Within DD-PBE0 on HSE06 geometries, the point defect As_Al in wurtzite AlN (P6_3mc, no. 186) (charge -3, spin 1/2, about C1 symmetry, nucleus: N with 4 Al at 1.81 to 2.04 Å, 2.42 Å from the atom with the most spin) (remark: this charge is never the stable one) is found to have an isotropic ¹⁴N hyperfine coupling a of 5.58 MHz, an axial ¹⁴N hyperfine coupling b (A∥ = a + 2b) of 2.16 MHz, a quadrupole coupling eQVzz/h of ¹⁴N of 0.35 MHz and a net spin on the atom (in its Voronoi cell) of 0.040 electrons.
Antisite disorder in CuAl (C2/m) (long-range order parameter 0.76, where 1 is ordered and 0 random) was studied in r²SCAN on PBEsol geometries, where its density of states at the Fermi level equals 0.21 states/(eV atom) and its energy above the perfect crystal equals 0.074 eV/atom.
The reaction O-H* + Mo(PhEt)2 → O-Mo(PhEt)(PhEt·H)* (Mo(PhEt)2 = bis(ethylbenzene)molybdenum) on amorphous TiO2 with 4.1 OH per nm² (1.46 nm² cell, gas at 10 Pa) was studied in transition-state theory on optB88-vdW//r²SCAN+rVV10 (remark: r2SCAN+rVV10 missed its lab check on sticking probabilities; a lower path may exist; a spin crossing wasn't calculated; a structure isn't fully relaxed; an electron probably moves on adsorption; its electronic state is in doubt; one patch of a glass that a learned potential made; the adsorbed molecule is an ion; the path was followed in a higher electronic state; the product can fall back, so it assumes a further step that takes 1 s), where its log10 of the net rate per site in s⁻¹, ignoring competing reactions (150 °C) equals -4.1, its log10 of the net rate per site in s⁻¹, ignoring competing reactions (250 °C) equals -3.5, its log10 of the net rate per site in s⁻¹, ignoring competing reactions (350 °C) equals -3.3 and its log10 of the net rate per site in s⁻¹, ignoring competing reactions (450 °C) equals -4.6.
The point defect N_O in monoclinic HfO2 (P2_1/c, no. 14) (on the O site with 3 Hf neighbours at a mean 2.08 Å, net spin 0 μB at charge +5 and 1 μB at charge +4) was studied in DD-r²SCAN (remark: it has rearranged away from the named sites; an unsure charge correction; such values missed their lab check), where its vertical emission energy if radiative (electron capture at charge +5) equals 4.27 eV.
Within r²SCAN, the (10-10) surface of Be (P63/mmc) (15.7 Å slab, relaxed in the 1×1 cell, cut between atomic planes 1.31 Å apart, for the Be atom 0.49 Å below the outermost atom) is found to have an outward displacement from the bulk site of 0.02 Å, a lateral displacement from the bulk site of 0.00 Å and a shortest Be-Be distance of 2.169 Å.
Within r²SCAN+rVV10//rev-vdW-DF2, C2H2 on the (110) surface of molybdenum (remark: the same calculation in rev-vdW-DF2 missed its lab check on binding energies) is found to have a harmonic free energy of adsorption at 10 Pa (200 °C) of -3.22 eV, a harmonic free energy of adsorption at 10 Pa (300 °C) of -2.96 eV and a harmonic free energy of adsorption at 10 Pa (400 °C) of -2.70 eV.
The H–vacancy complex in cubic Cu (Fm-3m, no. 225) (H next to 5 Cu) was studied in r²SCAN (remark: rough, from a coarse k-mesh), where its relaxation volume equals -1.2 Å³.
A Ga atom (bonded to 5 O; 3.40 Å from the defect) at interstitial H (charge -1; as a hydroxyl; nearest metals Ga at 2.4 Å, Zn at 2.5 Å, Zn at 2.5 Å, Zn at 2.9 Å and Ga at 3.1 Å) in InGaZnO4 in a low-density amorphous state at 5.53 g/cm³ was studied in HSE06 on r²SCAN geometries (remark: such values missed their lab check; a learned potential made the glass; it may ionize in a larger cell; metals trap two of the electrons, and in HSE06 such forms are almost never as stable as charge +1; includes a lasting rearrangement of the glass; the sign means little, as η is near 1), where its quadrupole coupling C_Q of ⁷¹Ga equals -14.7 MHz.
Within r²SCAN with spin–orbit coupling, trigonal SrAl2Ge2 (P-3m1, no. 164) (r2SCAN structure) (remark: its Fermi surface is small, so slight doping could change this greatly; it has a gap, or nearly one, in some functional, so may be no metal) is found to have a mean Fermi velocity of 3.54 ×10⁵ m/s.
Within r²SCAN+rVV10, ZrO2:Si (6.25 cat%) in the monoclinic P21/c phase (clamped to the polar phase's (111) plane at -1% biaxial strain, in its own lowest orientation, one quasi-random Zr30Si2O64 cell) (remark: not checked against measurements; the monoclinic phase is strongly distorted) is found to have an energy relative to the polar Pca21 film of 12.4 meV per formula unit.
the CF3⁺ + SiF2 + 2e⁻ fragmentation channel of gas-phase Si(CF3)F2 under electron impact was studied in B2GP-PLYP-D3(BJ)//ωB97X-D3(BJ) (remark: not checked against measurements), where its thermochemical threshold energy at 0 K equals 10.47 eV.
The reaction O-H* + RuO4 → O-RuO3(OH)* on amorphous SiO2 with 4.1×10¹⁴ OH/cm² (1.45 nm² cell) was studied in r²SCAN+rVV10 (remark: not checked against measurements; one patch of a glass that a learned potential made; the slab has a lower form), where its reaction energy (from the separated reactants to the adsorbed products) equals 0.51 eV.
NiCl2* + SiH3* -> NiCl* + SiH3Cl* on Ni/Si-terminated NiSi (111) was studied in harmonic transition-state theory on r²SCAN+rVV10//rev-vdW-DF2 (remark: the same calculation in rev-vdW-DF2 missed its lab check on barriers; further bonds break past the saddle), where its log10 of the backward rate constant in s⁻¹ (300 °C, per site at unit coverages) equals 13.1.
Within scalar-relativistic LDA, an isolated neutral Ga–Ag atom pair (lowest electronic state found, spin-unrestricted) (remark: unlike r2SCAN's) is found to have a net number of unpaired spins (1.3 Å apart) of 0.00.
Within HSE06 on r²SCAN geometries, a Zn atom (bonded to 4 O; 3.64 Å from the defect) at an O vacancy (charge +2; the missing O was bonded to 3 In and 1 Zn; nearest metals Zn at 2.1 Å, In at 2.2 Å, In at 2.8 Å, In at 2.9 Å and Ga at 3.1 Å) in amorphous In-Ga-Zn oxide (In:Ga:Zn = 2:1:1) (remark: such values missed their lab check; a learned potential made the glass; includes a lasting rearrangement of the glass; the sign means little, as η is near 1) is found to have a quadrupole coupling C_Q of ⁶⁷Zn of -23.7 MHz.
Within HSE, a Si atom (bonded to 4 Si at 2.36 to 2.43 Å; 2.6 Å from the defect's centre; 1.5 Å into the Si from the interface) at interstitial H (charge -1; 0.5 Å into the amorphous SiO2 from the interface) in a stack of SiO2-covered Si(111) (remark: one small model of the interface) is found to have an intrinsic-atomic-orbital (IAO) charge of Si (ground state) of -0.17 e.